* 2H-WS2, pair made of a N dopant on a S site and an interstitial H atom, 2H polytype, at the measured lattice, charge 0, atom: S with 3 W at 2.40 to 2.42 Å, 3.1 Å from the defect: r2SCAN ΔSCF (remark: such values missed their lab check, which had only other elements) core-level S 2p binding-energy shift (relative to the perfect crystal) -0.04 eV, initial-state part of the S 2p shift (relative to the perfect crystal) -0.05 eV, final-state (screening) part of the S 2p shift (relative to the perfect crystal) 0.01 eV
* Si, pair made of a substitutional S atom and an interstitial O atom, charge 0, atom: S with 3 Si at 2.20 to 2.65 Å and 1 O at 2.65 Å, part of the defect: r2SCAN ΔSCF (remark: such values missed their lab check, which had only other elements; one k-point can split like atoms by about 0.3 eV; less sure, as charge may have moved towards the hole) core-level S 2p binding-energy shift (relative to S on Si's site at charge 0) -0.87 eV, final-state (screening) part of the S 2p shift (relative to S on Si's site at charge 0) 0.35 eV
* Ge, pair made of a substitutional S atom and an interstitial O atom, at the measured lattice, charge 0, atom: S with 3 Ge at 2.32 to 2.41 Å and 1 O at 2.91 Å, part of the defect: HSE06 ΔSCF on r2SCAN geometries (remark: such values missed their lab check, which had only other elements; one k-point can split like atoms by about 0.3 eV) core-level S 2p binding-energy shift (relative to S on Ge's site at charge 0) -0.10 eV
* AlN, pair made of a S dopant on a N site and interstitial N, charge 0, atom: S with 1 N at 1.67 Å and 4 Al at 2.13 to 2.65 Å, part of the defect: r2SCAN ΔSCF (remark: such values missed their lab check, which had only other elements) core-level S 2p binding-energy shift (relative to S on N's site at charge +1) -0.62 eV, initial-state part of the S 2p shift (relative to S on N's site at charge +1) -0.53 eV, final-state (screening) part of the S 2p shift (relative to S on N's site at charge +1) -0.09 eV